Calculated properties

RPBE//rev-vdW-DF2 run on CF adsorbed on the Ru(0001) surface precovered with 3.9 × 10^14 O atoms/cm², cell cross-section 1.02 nm^2 (remark: the same calculation in rev-vdW-DF2 missed its lab check on clean surfaces) finished: formation energy (against CH4(g), HF(g) and H2(g)) = 2.17 eV, change in adsorption energy from the clean surface (positive if weaker) = 0.60 eV